SnSrO3 [P4/mbm] by r2SCAN shifted to the HSE06 gap => long-wavelength index of refraction 1.92, ε_inf 3.69, 589 nm refractive index 1.96, Δn (long-wavelength limit) 0.004, birefringence Δn at 589 nm 0.002, Abbe number (ν_d) 32
BiSeAt [P3m1] by r2SCAN shifted to the HSE06 gap+SOC => long-wavelength index of refraction 4.50, ε_inf 20.2, 589 nm refractive index 3.86, Δn (long-wavelength limit) 1.192, birefringence Δn at 589 nm 0.322, threshold energy for direct absorption of 1 per micrometer 0.49 eV